DFT results

(H3O)UO2(HSeO3)(SeO4) (P2_1/c) / r2SCAN+rVV10 / field gradient Vzz (U) 99.1 ×10²¹ V/m² / field gradient's asymmetry (U) 0.24
Ta2WGa2 (P4/mbm) / r2SCAN meta-GGA / field gradient Vzz (Ta) -5.91 ×10²¹ V/m² / field gradient's asymmetry (Ta) 0.15 / quadrupole coupling size (Ta) 453 MHz / highest NQR line (Ta) 96.8 MHz / field gradient Vzz (W) 9.48 ×10²¹ V/m² / field gradient's asymmetry (W) 0.00
ordered Ga0.25Al0.75N (Cm) / r2SCAN meta-GGA / field gradient Vzz (Ga) 1.07 ×10²¹ V/m² / field gradient's asymmetry (Ga) 0.29 / quadrupole coupling size (Ga) 4.42 MHz / highest NQR line (Ga) 2.24 MHz
NaC3O3N3H3Cl (P6_3/mmc) / r2SCAN meta-GGA / field gradient Vzz (O) -14.3 ×10²¹ V/m² / field gradient's asymmetry (O) 0.54 / quadrupole coupling size (O) 8.86 MHz / highest NQR line (O) 2.53 MHz / field gradient Vzz (N) -6.59 ×10²¹ V/m² / field gradient's asymmetry (N) 0.53
RbPuSbO6 (Imma) / r2SCAN meta-GGA / field gradient Vzz (Rb) -0.60 ×10²¹ V/m² / field gradient's asymmetry (Rb) 0.94 / quadrupole coupling size (Rb) 1.92 MHz / highest NQR line (Rb) 1.10 MHz / field gradient Vzz (Sb) -5.19 ×10²¹ V/m² / field gradient's asymmetry (Sb) 0.19
Sr3La2UAs6 (C2/m) / r2SCAN+rVV10 / field gradient Vzz (La) 3.66 ×10²¹ V/m² / field gradient's asymmetry (La) 0.02 / quadrupole coupling size (La) 18.2 MHz / highest NQR line (La) 3.90 MHz
Zr3Ni2PtZn3 (P-62m) / r2SCAN meta-GGA / field gradient Vzz (Zr) -1.99 ×10²¹ V/m² / field gradient's asymmetry (Zr) 0.70 / quadrupole coupling size (Zr) 8.46 MHz / highest NQR line (Zr) 2.35 MHz / field gradient Vzz (Ni) 6.64 ×10²¹ V/m² / field gradient's asymmetry (Ni) 0.00
Ba4Sr2Ca5 (Pbam) / r2SCAN meta-GGA / field gradient Vzz (Sr) 0.97 ×10²¹ V/m² / field gradient's asymmetry (Sr) 0.84 / quadrupole coupling size (Sr) 7.19 MHz / highest NQR line (Sr) 1.13 MHz
MgTi8O16 (P1) / r2SCAN+U / field gradient Vzz (Mg) -2.88 ×10²¹ V/m² / field gradient's asymmetry (Mg) 0.68 / quadrupole coupling size (Mg) 13.8 MHz / highest NQR line (Mg) 3.86 MHz
Ca8Ir2Cu (Cm) / r2SCAN meta-GGA / field gradient Vzz (Cu) -2.03 ×10²¹ V/m² / field gradient's asymmetry (Cu) 0.93 / quadrupole coupling size (Cu) 10.8 MHz / highest NQR line (Cu) 6.11 MHz
NbV5Ru4 (P4/mmm) / r2SCAN meta-GGA / field gradient Vzz (Nb) 6.36 ×10²¹ V/m² / field gradient's asymmetry (Nb) 0.00 / quadrupole coupling size (Nb) 49.2 MHz / highest NQR line (Nb) 8.20 MHz
ZnPtTeO6 (P42nm) / r2SCAN meta-GGA / field gradient Vzz (Zn) 1.46 ×10²¹ V/m² / field gradient's asymmetry (Zn) 0.44 / quadrupole coupling size (Zn) 4.30 MHz / highest NQR line (Zn) 1.25 MHz / field gradient Vzz (Te) -2.21 ×10²¹ V/m² / field gradient's asymmetry (Te) 0.29
Na2In3Ge (Cm) / r2SCAN meta-GGA / field gradient Vzz (Ge) -1.26 ×10²¹ V/m² / field gradient's asymmetry (Ge) 0.13 / quadrupole coupling size (Ge) 5.96 MHz / highest NQR line (Ge) 0.992 MHz
ScNb3In2C2 (P3m1) / r2SCAN meta-GGA / field gradient Vzz (Sc) 1.87 ×10²¹ V/m² / field gradient's asymmetry (Sc) 0.00 / quadrupole coupling size (Sc) 9.95 MHz / highest NQR line (Sc) 2.13 MHz
Nb3WMn8 (P3m1) / r2SCAN meta-GGA / field gradient Vzz (W) 8.76 ×10²¹ V/m² / field gradient's asymmetry (W) 0.72
La3CTe2 (C2/c) / r2SCAN+rVV10 / field gradient Vzz (C) 1.16 ×10²¹ V/m² / field gradient's asymmetry (C) 0.18 / field gradient Vzz (Te) -4.25 ×10²¹ V/m² / field gradient's asymmetry (Te) 0.71
Ti7WN8 (Fm-3m) / r2SCAN meta-GGA / field gradient Vzz (W) 0.00 ×10²¹ V/m²
CoNi2B (Cmcm) / r2SCAN meta-GGA / field gradient Vzz (Co) 1.20 ×10²¹ V/m² / field gradient's asymmetry (Co) 0.20 / quadrupole coupling size (Co) 12.2 MHz / highest NQR line (Co) 2.60 MHz / field gradient Vzz (Ni) -2.10 ×10²¹ V/m² / field gradient's asymmetry (Ni) 0.80
La2AgZn (Pmm2) / r2SCAN meta-GGA / field gradient Vzz (Ag) 3.73 ×10²¹ V/m² / field gradient's asymmetry (Ag) 0.24 / field gradient Vzz (Zn) 1.67 ×10²¹ V/m² / field gradient's asymmetry (Zn) 0.72 / quadrupole coupling size (Zn) 4.92 MHz / highest NQR line (Zn) 1.36 MHz
TlNi(SO4)2 (C2/m) / r2SCAN+U / field gradient Vzz (S) -1.85 ×10²¹ V/m² / field gradient's asymmetry (S) 0.50 / quadrupole coupling size (S) 3.10 MHz / highest NQR line (S) 1.61 MHz
RuAgAs (P4/nmm) / r2SCAN meta-GGA / field gradient Vzz (Ru) 1.84 ×10²¹ V/m² / field gradient's asymmetry (Ru) 0.00 / quadrupole coupling size (Ru) 20.5 MHz / highest NQR line (Ru) 6.14 MHz / field gradient Vzz (Ag) -9.68 ×10²¹ V/m² / field gradient's asymmetry (Ag) 0.00
La3TeI7 (P3m1) / r2SCAN+rVV10 / field gradient Vzz (La) 2.34 ×10²¹ V/m² / field gradient's asymmetry (La) 0.05 / quadrupole coupling size (La) 11.7 MHz / highest NQR line (La) 2.50 MHz / field gradient Vzz (Te) 2.97 ×10²¹ V/m² / field gradient's asymmetry (Te) 0.00
Y6Mg23Co (Fm-3m) / r2SCAN meta-GGA / field gradient Vzz (Y) -0.71 ×10²¹ V/m² / field gradient's asymmetry (Y) 0.00 / field gradient Vzz (Co) 0.00 ×10²¹ V/m²
Sc3NiIr2Sn3 (P-62m) / r2SCAN meta-GGA / field gradient Vzz (Sc) 3.62 ×10²¹ V/m² / field gradient's asymmetry (Sc) 0.50 / quadrupole coupling size (Sc) 19.3 MHz / highest NQR line (Sc) 4.02 MHz / field gradient Vzz (Ni) 4.55 ×10²¹ V/m² / field gradient's asymmetry (Ni) 0.00
AuHf4S8 (F-43m) / r2SCAN meta-GGA / field gradient Vzz (Au) 0.00 ×10²¹ V/m²
Ta4NiPt (P4/mcc) / r2SCAN meta-GGA / field gradient Vzz (Ta) -6.69 ×10²¹ V/m² / field gradient's asymmetry (Ta) 0.82 / quadrupole coupling size (Ta) 512 MHz / highest NQR line (Ta) 102 MHz / field gradient Vzz (Ni) 6.60 ×10²¹ V/m² / field gradient's asymmetry (Ni) 0.00
La2Ir4CuSn3 (P-4m2) / r2SCAN meta-GGA / field gradient Vzz (La) 3.88 ×10²¹ V/m² / field gradient's asymmetry (La) 0.68 / quadrupole coupling size (La) 19.3 MHz / highest NQR line (La) 3.93 MHz / field gradient Vzz (Cu) -1.08 ×10²¹ V/m² / field gradient's asymmetry (Cu) 0.00
LaPd2Al (Pnma) / r2SCAN meta-GGA / field gradient Vzz (La) 4.23 ×10²¹ V/m² / field gradient's asymmetry (La) 0.14 / quadrupole coupling size (La) 21.1 MHz / highest NQR line (La) 4.51 MHz / field gradient Vzz (Pd) -8.93 ×10²¹ V/m² / field gradient's asymmetry (Pd) 0.83
C8H6F3NO (P-1) / r2SCAN+rVV10 / field gradient Vzz (O) -13.5 ×10²¹ V/m² / field gradient's asymmetry (O) 0.52 / quadrupole coupling size (O) 8.37 MHz / highest NQR line (O) 2.40 MHz / field gradient Vzz (N) -5.87 ×10²¹ V/m² / field gradient's asymmetry (N) 0.34
Nb2V3Si (R-3m) / r2SCAN meta-GGA / field gradient Vzz (Nb) -2.52 ×10²¹ V/m² / field gradient's asymmetry (Nb) 0.00 / quadrupole coupling size (Nb) 19.5 MHz / highest NQR line (Nb) 3.25 MHz / field gradient Vzz (V) 1.64 ×10²¹ V/m² / field gradient's asymmetry (V) 0.77
Sc5AlSn3 (P63/mcm) / r2SCAN meta-GGA / field gradient Vzz (Al) -0.33 ×10²¹ V/m² / field gradient's asymmetry (Al) 0.00 / quadrupole coupling size (Al) 1.18 MHz / highest NQR line (Al) 0.354 MHz / field gradient Vzz (Sn) 8.66 ×10²¹ V/m² / field gradient's asymmetry (Sn) 1
SrCoN (P42/mmc) / r2SCAN meta-GGA / field gradient Vzz (Sr) -9.68 ×10²¹ V/m² / field gradient's asymmetry (Sr) 0.00 / quadrupole coupling size (Sr) 71.4 MHz / highest NQR line (Sr) 11.9 MHz / field gradient Vzz (Co) -3.15 ×10²¹ V/m² / field gradient's asymmetry (Co) 0.42